Crystal; Space group; Functional; Result
CaHgGe; P63mc, hexagonal; DFT (r2SCAN); average volume per atom 23.2 Å³ per atom
Rb2CuHgF6; I4/mmm; DFT (r2SCAN); "effective density of states for holes at T = 300 K 7.2e+19 per cm³; energy separation to the next valence band of the same spin 1.05 eV; energy offset to the valence-band maximum of the other spin channel 0.43 eV"